Calculated properties

formula & space group & system & theory & max. stable charge state q [e] & lowest stable charge state [e] \\
\hline
zinc-blende AlP & F-43m & Bi on P's site & DD-RSH-CAM & 1 & 0.00 \\